Computed values

compound  case  functional  remark  result
regular N atom (as a self-trapping site) near the interface of SiO2 on Si3N4  6.2 Å into the amorphous Si3N4 from interface 2, at a site bonded to 3 Si, Fermi level at the VBM of amorphous Si3N4  HSE  one site in one model; the carrier is trapped on other atoms nearby; not checked against measurements  formation energy of the +1 charge state from the as-built neutral site 0.03 eV
normal Ge-Ge bond near the interface between nitrided GeO₂ and Ge(001)  1.1 Å into the Ge from interface 2, at a site bonded to 3 Ge + 1 N, Fermi level at the VBM of Ge  HSE  one site in one model; not checked against measurements  formation energy of the +2 charge state from the as-built neutral site 1.16 eV; formation energy of the 0 charge state from the as-built neutral site 0.00 eV
regular Hf atom (as a self-trapping site) near the interface of HfO2/SiO2 on Si(001)  0.7 Å into the amorphous SiO2 from interface 2, the first interface of SiO2 with HfO2, at a site bonded to 5 O, Fermi level at the VBM of Si  HSE  one site in one model; not checked against measurements  formation energy of the 0 charge state from the as-built neutral site 0.00 eV
regular Ga atom (as a self-trapping site) near the interface of amorphous SiO2 on amorphous InGaZnO4  5.4 Å into the amorphous InGaZnO4 from interface 1, at a site bonded to 4 O, Fermi level at the VBM of amorphous InGaZnO4  HISS  one site in one model; not checked against measurements  formation energy of the 0 charge state from the as-built neutral site 0.00 eV
regular Si atom (as a self-trapping site) near the interface of SiO2 on the polar faces of 4H-SiC  5.3 Å into the amorphous SiO2 from interface 2, the C face, (000-1), of 4H-SiC against SiO2, at a site bonded to 4 O, Fermi level at the VBM of 4H-SiC  r²SCAN  one site in one model; not checked against measurements  formation energy of the 0 charge state from the as-built neutral site 0.00 eV